* Ag2SiTe3 (Cmc21): r2SCAN+D3(BJ)+SOC electron effective mass 0.12 m₀
* GaNZr2 (R3m): DFT-HSE06 average DOS within approximately ±0.4 eV of the Fermi level 0.310 states/eV per atom